[HSE06] trigonal Zr2Nb3CrN6 (space group P3m1, #156): magnetization M = 0.16 μ_B/atom
[r2SCAN] RbKSc2As2O (space group I4mm): volume per atom = 24.0 Å3/atom
[MACE-MPA-0+D3(BJ) (machine-learned potential)] monoclinic NbOBrI2 (space group C2/m, #12): ΔHf = -1.45 eV per atom
[r2SCAN] FeCoIn (space group I4mm): Poisson's ratio from the Hill-averaged bulk and shear moduli = 0.295, longitudinal wave velocity of the polycrystalline aggregate = 4.828 km/s, polycrystalline transverse sound velocity = 2.603 km/s, Debye characteristic temperature from elastic data = 354.6 K
[MACE-MPA-0 (machine-learned potential)] DyRu2BP (space group Cmcm) (remark: without LO-TO splitting): highest Γ-point phonon frequency = 806 cm⁻¹
[LDA] rhombohedral Ta7Pt6 (space group R-3m, #166): electronic density of states near the Fermi level (within about 0.4 eV) = 0.732 states/eV per atom
[PBEsol] orthorhombic ordered AgTe0.5S0.5 (space group Cmc2_1, #36): electronic density of states near the Fermi level (within about 0.2 eV) = 0.161 states/eV per atom, shear modulus (VRH average) = 12.14 GPa, E_VRH = 34.00 GPa, Poisson's ratio from the Hill-averaged bulk and shear moduli = 0.400, longitudinal wave velocity of the polycrystalline aggregate = 3.319 km/s, polycrystalline transverse sound velocity = 1.356 km/s
[HSE06] rhombohedral ZnIrF6 (space group R-3, #148): ΔHf = -1.94 eV per atom
[LDA] α-Sr2VO4: electronic density of states near the Fermi level (within about 0.2 eV) = 0.335 states/eV per atom, electron spin polarization in an energy window around EF = 78.60 %, highest spin magnetic moment among all atomic sites = 0.576 μB
[PET-OMat-S (machine-learned potential)] monoclinic Mo5Ru3Ni2 (space group Cm, #8) (remark: without LO-TO splitting): highest Γ-point phonon frequency = 249 cm⁻¹
[r2SCAN] B8 aluminum arsenide, ε_[0001] = +1%, uniaxial: mean transverse normal strain = -0.308 %
[r2SCAN] hexagonal Zr2FeN (space group P6_3/mmc, #194): magnetization M = 0.31 μ_B/atom
[r2SCAN] Hf3GeO (space group Cmcm): d_max from Ge to its first coordination shell = 2.807 Å
[MACE-MPA-0 (machine-learned potential)] orthorhombic Ge3SnS2Se2 (space group Pmm2, #25): lowest Γ-point phonon frequency excluding acoustic modes (imaginary reported as negative) = -115.2 cm⁻¹
[PBEsol+SOC] Ag2CoAl3 (space group P4/mmm): electronic density of states near the Fermi level (within about 0.2 eV) = 0.336 states/eV per atom, highest spin magnetic moment among all atomic sites = 0.641 μB, maximum absolute local orbital moment = 0.026 μB
[MACE-MPA-0 (machine-learned potential)] BaSnCuSe3 (space group P21/m) (remark: without LO-TO splitting): highest Γ-point phonon frequency = 162 cm⁻¹